DFT results

Formula	Symmetry	Case	Method	Remark	Result
Na6OSe2	P-3m1, trigonal	-	PBEsol+D3(BJ)	doubtful: it includes the strain energy of another functional's geometry	ΔHf -1.14 eV/atom
Ga2Al4P5As	P3m1, trigonal	-	r2SCAN+D3(BJ)	without LO-TO splitting	highest Γ-point phonon frequency 483 1/cm
Ga2AsN	Cm, monoclinic	-	DFT (PBEsol)	-	Γ-point frequency of the computational cell's topmost phonon branch 586.8 1/cm; formation energy referenced to the P63mc phases of GaN and GaAs 174.6 meV atom⁻¹
Mg2Cd3SSe4	Imm2, orthorhombic	-	r2SCAN meta-GGA	-	length of lattice vector a 4.251 Å; cell length b 21.21 Å; unit-cell parameter c 6.007 Å; mass density 4.500 g/cm³; average nearest-neighbour interatomic distance 2.563 Å
CdGaSbTe	R3m, rhombohedral	-	r2SCAN meta-GGA	-	computed energy gap 0.26 eV
TlIn4IBr4	Imm2, orthorhombic	-	HSE06 hybrid DFT	-	formation energy referenced to the Immm phases of TlIn4I5 and TlIn4Br5 3.908 meV atom⁻¹
La6Cd3In	Pmm2	on the lattice of La6Tl3In	HSE06 hybrid DFT	doubtful: it relaxed to a cell whose proportions differ from the given one's by over 8%	D(E) averaged from about 0.2 eV below to about 0.2 eV above EF 0.935 states/eV per atom
MgCdZnS3	P3m1	-3.6% biaxial strain in the (0001) plane, other dimensions held	r2SCAN meta-GGA	-	computed minimum direct band gap 2.388 eV